Computed values

We ran AM05 on GaAl4P5 [I-4m2, #119] ((001) plane strained biaxially by -1%) and found that its total energy per atom referenced to zero strain is 1.699 meV/atom and its half-trace of the in-plane stress tensor (compression negative) is -1.335 GPa.
We ran HSE06@PBE on WMoS3Se [P3m1, #156] ((0001) plane strained biaxially by +1%) and found that its theoretical band-gap energy is 1.18 eV.
When WTiO4 [Cmmm, #65] is calculated with DFT-PBE, the lattice parameter a is 6.682 Å, the unit-cell parameter b is 6.920 Å, the unit cell dimension c is 2.872 Å, the crystal density is 7.395 g/cm^3 and the average nearest-neighbour interatomic distance is 1.990 Å.
When ZnGeO2 [Cmc21, #36] is calculated with DFT-PBE, the m_h* (harmonic average over directions) is 0.718 m0.